DFT results

With r2SCAN, we obtain for silicon substituting for cobalt at the Σ3 (112)[1-10] symmetric tilt grain boundary in fluorite CoSi2 (substituting for Co 2.0 Å from the boundary plane, one antisite atom per 1.04 nm²) (remark: not checked against measurements) an E_seg relative to a substitutional site in bulk CoSi2 (negative if bound) of 0.49 eV.
Calculations on P substituting for Co at the coincidence interface of Si-terminated CoSi2(111) with Ru(0001) (one solute atom per 0.86 nm², matched at 7:13 surface cells, rotated by 5.2°, Ru strained by 2% and 2%) with RPBE (remark: not checked against measurements; an idealized interface, with no sites tried inside the Ru) yield an energy change on moving the solute from a substitutional site in bulk CoSi2 to the most stable segregation site of -0.48 eV.
With r2SCAN, we obtain for aluminum substituted for silicon at the coincidence interface joining the silicon-terminated (111) faces of CoSi2 and 3C-SiC (substituting on the most open Si site, one solute atom per 1.10 nm², matched at 9:13 surface cells, rotated by 13.9°, SiC strained by 1.5% and 1.5%) (remark: not checked against measurements; an idealized interface, with no sites tried inside the SiC) an E_seg relative to a substitutional site in bulk CoSi2 (negative if bound) of 0.57 eV.
Calculations on Mn substituting for Co at the coincidence interface of Si-terminated CoSi2(111) with β-Si3N4(0001) (one solute atom per 0.49 nm², matched at 4:1 surface cells, rotated by 0°, Si3N4 strained by -1.2% and -1.2%) with RPBE (remark: not checked against measurements; an idealized interface, with no sites tried inside the Si3N4) yield an energy change on moving the solute from a substitutional site in bulk CoSi2 to the most stable segregation site of -0.46 eV.
With RPBE, we obtain for Si substituting for Co at the coincidence interface of Si-terminated CoSi2(111) with Ta-terminated WC-type TaN(0001) (one antisite atom per 0.86 nm², matched at 7:12 surface cells, rotated by 10.9°, TaN strained by -2.2% and -2.2%) (remark: not checked against measurements; an idealized interface, with no sites tried inside the TaN) an energy change on moving the solute from a substitutional site in bulk CoSi2 to the most stable segregation site of -0.45 eV.
Calculations on S substituting for Si at the coincidence interface of Si-terminated CoSi2(111) with Ti(0001) (one solute atom per 0.86 nm², matched at 7:12 surface cells, rotated by 10.9°, Ti strained by -2.2% and -2.2%) with PBEsol (remark: not checked against measurements; an idealized interface, with no sites tried inside the Ti; the partner has distorted; the interface was relaxed in a higher electronic state) yield an energy change on moving the solute from a substitutional site in bulk CoSi2 to the most stable segregation site of -1.71 eV.